First-principles data

Formula	Space group	System	Theory	Result
Cs₂PtF₆	No. 164	Sr_Cs center, dopant: Sr, 16.7%	DFT-r2SCAN	a-axis length 6.105 Å; c lattice constant 5.055 Å; ⟨d⟩ from the doped site to its 12 NNs 2.865 Å; relative change in volume per atom -2.539 %
TiSi2	P3212	Mg substituting for Ti, 1 in 9	DFT-r2SCAN	a-axis length 4.734 Å; c lattice constant 6.591 Å; ⟨d⟩ from the doped site to its 10 NNs 2.772 Å; relative change in volume per atom 1.568 %
Ba₂PdCuAl₆	No. 166	Sr_Ba center, 1-in-8 replacement	DFT-r2SCAN	a-axis length 6.624 Å; c lattice constant 17.85 Å; ⟨d⟩ from the doped site to its 22 NNs 3.802 Å; relative change in volume per atom -0.683 %
Ag₈Sn	No. 139	Pb_Ag center (next to 10 Ag and 2 Sn), 1-in-24 replacement	DFT-r2SCAN	a-axis length 8.788 Å; c lattice constant 4.294 Å; ⟨d⟩ from the doped site to its 12 NNs 3.033 Å; relative change in volume per atom 2.690 %
NiYb	Pnma	-	DFT-PBEsol	a-axis length 7.226 Å; unit-cell parameter b 3.888 Å; c lattice constant 5.403 Å; density 10.14 g/cm^3; avg. NN distance r_NN 2.588 Å; minimum nearest-neighbour distance 2.334 Å
Nb₄W₂Mo₃	No. 164	Hf_Nb center (14-fold site), 1-in-16 replacement	DFT-r2SCAN	a-axis length 4.551 Å; c lattice constant 8.380 Å; ⟨d⟩ from the doped site to its 14 NNs 2.998 Å; relative change in volume per atom 0.398 %
Pt₃Ge₂	No. 63	-	DFT-r2SCAN	a-axis length 3.505 Å; unit-cell parameter b 12.22 Å; c lattice constant 7.568 Å
La₂Cd₂PSbO₂	No. 99	-	DFT-r2SCAN	a-axis length 4.264 Å; c lattice constant 9.471 Å